Q: What does LAK on r2SCAN geometries give for an O atom (bonded to 2 In, 1 Ga and 1 Zn; 3.42 Å from the defect) at an O vacancy holding one H (charge -1; as H on metal; the missing O was bonded to 3 In and 1 Ga; nearest metals Ga at 1.5 Å, Zn at 1.9 Å, Ga at 2.2 Å, Zn at 3.2 Å and Ga at 3.3 Å) in InGaZnO4 in the amorphous phase (remark: such values missed their lab check; a learned potential made the glass; metals trap two of the electrons, and in HSE06 such forms are almost never as stable as charge +1; the sign means little, as η is near 1)?
A: The quadrupole coupling C_Q of ¹⁷O is -2.10 MHz.

Task: estimate the HSE06 on r2SCAN geometries result for an O atom (bonded to 3 In and 1 Zn; 3.17 Å from the defect) at an O vacancy (charge 0; the missing O was bonded to 2 In and 1 Ga; nearest metals In at 1.7 Å, In at 2.3 Å, Ga at 2.4 Å, Ga at 3.1 Å and Zn at 3.5 Å) in amorphous In-Ga-Zn-O (In:Ga:Zn = 3:1:2) (remark: such values missed their lab check; a learned potential made the glass; it may ionize in a larger cell).
Answer: quadrupole coupling C_Q of ¹⁷O 3.50 MHz

Task: estimate the r2SCAN result for an O atom (bonded to 3 In; 2.42 Å from the defect) at an O vacancy holding two H (charge 0; as two H on metals; the missing O was bonded to 4 In; nearest metals In at 2.1 Å, In at 2.2 Å, In at 2.2 Å, In at 2.3 Å and Zn at 3.5 Å) in a-InZnO (In:Zn = 1:1) (remark: such values missed their lab check; a learned potential made the glass).
Answer: quadrupole coupling C_Q of ¹⁷O 5.60 MHz and field-gradient asymmetry η 0.64

Task: estimate the r2SCAN result for an O atom (bonded to 3 In; 3.40 Å from the defect) at an O vacancy (charge +2; the missing O was bonded to 2 In, 1 Ga and 1 Zn; nearest metals Zn at 2.0 Å, Ga at 2.4 Å, In at 2.4 Å, In at 2.4 Å and Zn at 3.2 Å) in amorphous In-Ga-Zn-O (In:Ga:Zn = 2:1:2) (remark: such values missed their lab check; a learned potential made the glass; includes a lasting rearrangement of the glass).
Answer: quadrupole coupling C_Q of ¹⁷O 4.91 MHz and field-gradient asymmetry η 0.47

Task: estimate the r2SCAN with semicore states result for an O atom (bonded to 2 In, 1 Ga and 1 Zn at 1.87 to 2.27 Å) in amorphous In-Ga-Zn-O (In:Ga:Zn = 1:3:6) (quenched sample no. 1, free of defects) (remark: such values missed their lab check; a learned potential made the glass).
Answer: quadrupole coupling C_Q of ¹⁷O 5.40 MHz

Q: What does LAK on r2SCAN geometries give for an O atom (bonded to 3 In and 1 Zn; 2.64 Å from the defect) at an O vacancy holding two H (charge +2; as one H on metal and a hydroxyl; the missing O was bonded to 3 In and 1 Ga; nearest metals Ga at 1.8 Å, In at 2.3 Å, In at 2.3 Å, In at 2.3 Å and In at 3.5 Å) in amorphous In-Ga-Zn-O (In:Ga:Zn = 5:1:3) (remark: such values missed their lab check; a learned potential made the glass)?
A: The quadrupole coupling C_Q of ¹⁷O is 4.12 MHz.

Task: estimate the LAK on r2SCAN geometries result for an O atom (bonded to 3 In and 1 Zn; 2.65 Å from the defect) at interstitial H (charge +1; as a hydroxyl; nearest metals Zn at 2.3 Å, In at 2.6 Å, In at 2.7 Å, In at 2.9 Å and In at 2.9 Å) in amorphous In-Ga-Zn-O (In:Ga:Zn = 2:1:1) (remark: such values missed their lab check; a learned potential made the glass).
Answer: quadrupole coupling C_Q of ¹⁷O -1.90 MHz

Task: estimate the LAK on r2SCAN geometries result for an O atom (bonded to 1 Ga and 2 Zn at 1.84 to 1.92 Å) in amorphous In-Ga-Zn oxide (In:Ga:Zn = 2:2:1) (defect-free, quenched sample 8) (remark: such values missed their lab check; a learned potential made the glass).
Answer: quadrupole coupling C_Q of ¹⁷O 4.36 MHz

Task: estimate the HSE06 on r2SCAN geometries result for an O atom (neighbours Ga at 1.93 Å (which has 4 O), Ga at 1.96 Å (4 O), Ga at 1.99 Å (4 O), In at 2.44 Å (4 O); 2.37 Å from the defect) at an O vacancy holding two H (charge 0; as two H on metals; the missing O was bonded to 2 In and 1 Ga; nearest metals In at 1.8 Å, Ga at 1.8 Å, In at 2.3 Å, Ga at 3.1 Å and Ga at 3.2 Å) in amorphous In-Ga-Zn-O (In:Ga:Zn = 1:3:2) (remark: such values missed their lab check; a learned potential made the glass).
Answer: quadrupole coupling C_Q of ¹⁷O 3.84 MHz and field-gradient asymmetry η 0.41

Q: What does LAK on r2SCAN geometries give for an O atom (bonded to 2 In and 1 Ga at 1.82 to 2.15 Å) (the higher in coupling of 2 such) in a-InGaO (In:Ga = 1:1) (quenched sample no. 1, free of defects) (remark: such values missed their lab check; a learned potential made the glass)?
A: The quadrupole coupling C_Q of ¹⁷O is 5.31 MHz.

Q: What does HSE06 on r2SCAN geometries give for an O atom (bonded to 1 Ga and 3 Zn; 3.55 Å from the defect) at interstitial H (charge -1; as H on metal; nearest metals Zn at 1.7 Å, Zn at 1.9 Å, Zn at 2.3 Å, Zn at 2.8 Å and Zn at 3.0 Å) in a-GaZnO (Ga:Zn = 1:1) (remark: such values missed their lab check; a learned potential made the glass; usually not the lowest form at this charge; includes a lasting rearrangement of the glass)?
A: The quadrupole coupling C_Q of ¹⁷O is -3.34 MHz.

Task: estimate the HSE06 on r2SCAN geometries result for an O atom (bonded to 1 In, 1 Ga and 2 Zn at 1.95 to 2.48 Å) in amorphous In-Ga-Zn-O (In:Ga:Zn = 1:1:2) (quenched sample no. 6, free of defects) (remark: such values missed their lab check; a learned potential made the glass).
Answer: quadrupole coupling C_Q of ¹⁷O -4.19 MHz

Q: What does LAK on r2SCAN geometries give for an O atom (bonded to 1 In and 2 Ga; to 2 In and 1 Ga without the defect; 2.92 Å from the defect) at interstitial H (charge -1; as a hydroxyl; nearest metals Ga at 2.5 Å, In at 2.6 Å, In at 2.9 Å, Ga at 3.0 Å and In at 3.1 Å) in a-InGaO (In:Ga = 3:1) (remark: such values missed their lab check; a learned potential made the glass; metals trap two of the electrons, and in HSE06 such forms are almost never as stable as charge +1)?
A: The quadrupole coupling C_Q of ¹⁷O is 5.13 MHz.